First-principles data

Task: estimate the r2SCAN molecular dynamics result for the recoil ejection of AlF3 from the surface of fluorinated α-Al2O3 (0001) surface bearing 15.3 bridging F atoms/nm² (kick along the outward normal to the group AlF3 as a whole with ligands that it shared with its neighbours, which has 3 Al-O and 3 F-Al bonds to the surface and whose Al lies 0.84 Å below the highest atom, 1.37 nm² cell at 0 K, one trajectory after a recoil of 6.572 eV) (remark: may be off, as the trajectory didn't conserve energy well).
Answer: maximum atomic displacement in the slab as the AlF3 clears the surface 0.26 Å

Task: estimate the r2SCAN molecular dynamics result for the recoil ejection of SiH3 from the surface of initially bare Si(111), with adatoms and rest atoms (2×2), then modified (added H: 15.6 per nm²) (kick along the outward normal to the group SiH3 as a whole, which has 1 Si-Si bond to the surface and whose Si lies 0.73 Å below the highest atom, 1.54 nm² cell at 0 K, one trajectory after a recoil of 3.928 eV).
Answer: maximum atomic displacement in the slab as the SiH3 clears the surface 1.50 Å